Calculated properties

Calculations on gaseous VOCl2 (name: dichlorooxovanadium) with binary-encounter-Bethe (BEB) theory on Hartree-Fock orbitals with an ωB97M-V threshold (remark: not checked against measurements; its ionization threshold is unsure; Hartree-Fock's electronic state may differ from DFT's) yield a total electron impact ionisation cross-section at 12 eV of 0.101 Å², a total electron impact ionisation cross-section at 15 eV of 0.990 Å², a total electron impact ionisation cross-section at 20 eV of 3.31 Å², a total electron impact ionisation cross-section at 30 eV of 6.52 Å², a total electron impact ionisation cross-section at 50 eV of 9.26 Å² and a total electron impact ionisation cross-section at 70 eV of 9.94 Å².

Calculations on gaseous SnCl3(OMe) (name: trichloro(methoxo)tin) with binary-encounter-Bethe (BEB) theory on Hartree-Fock orbitals with an ωB97M-V threshold (remark: not checked against measurements) yield a total electron impact ionisation cross-section at 12 eV of 0.198 Å², a total electron impact ionisation cross-section at 15 eV of 1.51 Å², a total electron impact ionisation cross-section at 20 eV of 5.26 Å², a total electron impact ionisation cross-section at 30 eV of 10.6 Å², a total electron impact ionisation cross-section at 50 eV of 15.2 Å² and a total electron impact ionisation cross-section at 70 eV of 16.1 Å².

Calculations on gaseous PtOBr2 (name: dibromooxoplatinum) with binary-encounter-Bethe (BEB) theory on Hartree-Fock orbitals with an ωB97M-V threshold (remark: not checked against measurements; its ionization threshold is unsure; Hartree-Fock's electronic state may differ from DFT's; a ground state's spin is unsure) yield a total electron impact ionisation cross-section at 12 eV of 0.280 Å², a total electron impact ionisation cross-section at 15 eV of 2.00 Å², a total electron impact ionisation cross-section at 20 eV of 5.03 Å², a total electron impact ionisation cross-section at 30 eV of 9.15 Å², a total electron impact ionisation cross-section at 50 eV of 12.5 Å² and a total electron impact ionisation cross-section at 70 eV of 13.1 Å².

Calculations on gaseous N2H4 (name: hydrazine) with binary-encounter-Bethe (BEB) theory on Hartree-Fock orbitals with an ωB97M-V threshold (remark: not checked against measurements) yield a total electron impact ionisation cross-section at 12 eV of 0.263 Å², a total electron impact ionisation cross-section at 15 eV of 0.812 Å², a total electron impact ionisation cross-section at 20 eV of 1.74 Å², a total electron impact ionisation cross-section at 30 eV of 3.37 Å², a total electron impact ionisation cross-section at 50 eV of 4.87 Å² and a total electron impact ionisation cross-section at 70 eV of 5.28 Å².

Calculations on gaseous PF4 (name: phosphorus tetrafluoride) with binary-encounter-Bethe (BEB) theory on Hartree-Fock orbitals with an ωB97M-V threshold (remark: not checked against measurements) yield a total electron impact ionisation cross-section at 12 eV of 0.0569 Å², a total electron impact ionisation cross-section at 15 eV of 0.181 Å², a total electron impact ionisation cross-section at 20 eV of 0.465 Å², a total electron impact ionisation cross-section at 30 eV of 2.15 Å², a total electron impact ionisation cross-section at 50 eV of 4.32 Å² and a total electron impact ionisation cross-section at 70 eV of 5.35 Å².

With binary-encounter-Bethe (BEB) theory on Hartree-Fock orbitals with an ωB97M-V threshold, we obtain for gaseous S(O)H2 (name: dihydridooxosulfur) (remark: not checked against measurements) a total electron impact ionisation cross-section at 12 eV of 0.193 Å², a total electron impact ionisation cross-section at 15 eV of 0.664 Å², a total electron impact ionisation cross-section at 20 eV of 1.67 Å², a total electron impact ionisation cross-section at 30 eV of 3.36 Å², a total electron impact ionisation cross-section at 50 eV of 4.89 Å² and a total electron impact ionisation cross-section at 70 eV of 5.31 Å².

With binary-encounter-Bethe (BEB) theory on Hartree-Fock orbitals with an ωB97M-V threshold, we obtain for gaseous Si(SiH3)F3 (name: trifluoro(silyl)silane) (remark: not checked against measurements) a total electron impact ionisation cross-section at 12 eV of 0.0186 Å², a total electron impact ionisation cross-section at 15 eV of 0.491 Å², a total electron impact ionisation cross-section at 20 eV of 1.84 Å², a total electron impact ionisation cross-section at 30 eV of 4.81 Å², a total electron impact ionisation cross-section at 50 eV of 7.53 Å² and a total electron impact ionisation cross-section at 70 eV of 8.42 Å².

With binary-encounter-Bethe (BEB) theory on Hartree-Fock orbitals with an ωB97M-V threshold, we obtain for gaseous GaOBr (name: bromooxogallium) (remark: not checked against measurements) a total electron impact ionisation cross-section at 12 eV of 0.356 Å², a total electron impact ionisation cross-section at 15 eV of 1.37 Å², a total electron impact ionisation cross-section at 20 eV of 3.31 Å², a total electron impact ionisation cross-section at 30 eV of 5.73 Å², a total electron impact ionisation cross-section at 50 eV of 7.69 Å² and a total electron impact ionisation cross-section at 70 eV of 8.14 Å².

Calculations on gaseous LaCl3(C2H4) (name: trichloro(ethylene)lanthanum) with binary-encounter-Bethe (BEB) theory on Hartree-Fock orbitals with an ωB97M-V threshold (remark: not checked against measurements; Hartree-Fock's electronic state may differ from DFT's) yield a total electron impact ionisation cross-section at 12 eV of 0.272 Å², a total electron impact ionisation cross-section at 15 eV of 2.98 Å², a total electron impact ionisation cross-section at 20 eV of 7.50 Å², a total electron impact ionisation cross-section at 30 eV of 13.3 Å², a total electron impact ionisation cross-section at 50 eV of 18.1 Å² and a total electron impact ionisation cross-section at 70 eV of 19.0 Å².

Calculations on gaseous WOCl4(NCMe) (name: (acetonitrile)tetrachlorooxotungsten) with binary-encounter-Bethe (BEB) theory on Hartree-Fock orbitals with an ωB97M-V threshold (remark: not checked against measurements; Hartree-Fock's electronic state may differ from DFT's) yield a total electron impact ionisation cross-section at 12 eV of 0.203 Å², a total electron impact ionisation cross-section at 15 eV of 2.18 Å², a total electron impact ionisation cross-section at 20 eV of 7.19 Å², a total electron impact ionisation cross-section at 30 eV of 14.6 Å², a total electron impact ionisation cross-section at 50 eV of 21.1 Å² and a total electron impact ionisation cross-section at 70 eV of 22.6 Å².

With binary-encounter-Bethe (BEB) theory on Hartree-Fock orbitals with an ωB97M-V threshold, we obtain for gaseous SbOCl2 (name: dichlorooxoantimony) (remark: not checked against measurements) a total electron impact ionisation cross-section at 12 eV of 0.182 Å², a total electron impact ionisation cross-section at 15 eV of 1.21 Å², a total electron impact ionisation cross-section at 20 eV of 3.79 Å², a total electron impact ionisation cross-section at 30 eV of 7.34 Å², a total electron impact ionisation cross-section at 50 eV of 10.2 Å² and a total electron impact ionisation cross-section at 70 eV of 10.8 Å².

With binary-encounter-Bethe (BEB) theory on Hartree-Fock orbitals with an ωB97M-V threshold, we obtain for gaseous BCl2Br (name: bromodichloroborane) (remark: not checked against measurements) a total electron impact ionisation cross-section at 12 eV of 0.127 Å², a total electron impact ionisation cross-section at 15 eV of 1.32 Å², a total electron impact ionisation cross-section at 20 eV of 4.07 Å², a total electron impact ionisation cross-section at 30 eV of 7.80 Å², a total electron impact ionisation cross-section at 50 eV of 10.7 Å² and a total electron impact ionisation cross-section at 70 eV of 11.2 Å².

With binary-encounter-Bethe (BEB) theory on Hartree-Fock orbitals with an ωB97M-V threshold, we obtain for gaseous NiFCl (name: chlorofluoronickel) (remark: not checked against measurements; Hartree-Fock's electronic state may differ from DFT's) a total electron impact ionisation cross-section at 12 eV of 0.0196 Å², a total electron impact ionisation cross-section at 15 eV of 0.548 Å², a total electron impact ionisation cross-section at 20 eV of 1.86 Å², a total electron impact ionisation cross-section at 30 eV of 3.90 Å², a total electron impact ionisation cross-section at 50 eV of 5.83 Å² and a total electron impact ionisation cross-section at 70 eV of 6.45 Å².

Calculations on gaseous ReO3Br (name: bromotrioxorhenium) with binary-encounter-Bethe (BEB) theory on Hartree-Fock orbitals with an ωB97M-V threshold (remark: not checked against measurements; Hartree-Fock's electronic state may differ from DFT's) yield a total electron impact ionisation cross-section at 12 eV of 0.0102 Å², a total electron impact ionisation cross-section at 15 eV of 0.670 Å², a total electron impact ionisation cross-section at 20 eV of 2.64 Å², a total electron impact ionisation cross-section at 30 eV of 6.05 Å², a total electron impact ionisation cross-section at 50 eV of 9.23 Å² and a total electron impact ionisation cross-section at 70 eV of 10.2 Å².

Calculations on gaseous PHF2 (name: difluorophosphine) with binary-encounter-Bethe (BEB) theory on Hartree-Fock orbitals with an ωB97M-V threshold (remark: not checked against measurements) yield a total electron impact ionisation cross-section at 12 eV of 0.122 Å², a total electron impact ionisation cross-section at 15 eV of 0.460 Å², a total electron impact ionisation cross-section at 20 eV of 1.07 Å², a total electron impact ionisation cross-section at 30 eV of 2.62 Å², a total electron impact ionisation cross-section at 50 eV of 4.20 Å² and a total electron impact ionisation cross-section at 70 eV of 4.79 Å².

Calculations on gaseous ZnH(OH) (name: hydrido(hydroxo)zinc) with binary-encounter-Bethe (BEB) theory on Hartree-Fock orbitals with an ωB97M-V threshold (remark: not checked against measurements) yield a total electron impact ionisation cross-section at 12 eV of 0.119 Å², a total electron impact ionisation cross-section at 15 eV of 0.698 Å², a total electron impact ionisation cross-section at 20 eV of 1.71 Å², a total electron impact ionisation cross-section at 30 eV of 3.20 Å², a total electron impact ionisation cross-section at 50 eV of 4.58 Å² and a total electron impact ionisation cross-section at 70 eV of 5.03 Å².